zinc-blende ZnS (F-43m), Cu_Zn | HSE06 | minimum Cu–S interatomic distance in charge state 0: 2.28 Å | copper displacement from the lattice site in the 0 charge state: 0.01 Å | minimum Cu–S interatomic distance in charge state -1: 2.30 Å | copper displacement from the lattice site in the -1 charge state: 0.01 Å